rev-vdW-DF2 gives a nanosheet of Sc2Ge2S5 [P-3m1, trigonal] (1L nanosheet) a harmonic average of the effective mass of holes over crystal directions of 1.238 m_e.

DFT (PBEsol) gives RbNa3F4 [Pm-3m] (remark: doubtful) a harmonic average of the effective mass of holes over crystal directions of 1.489 m_e.

DFT (PBE) gives Sn3GeHfSiN8 [Pm, monoclinic] (remark: doubtful) a harmonic average of the effective mass of holes over crystal directions of 1.565 m_e.

PBE+D3(BJ) predicts that ZrSnSSe3 [Cm] has a harmonic average of the effective mass of holes over crystal directions of 0.393 m_e.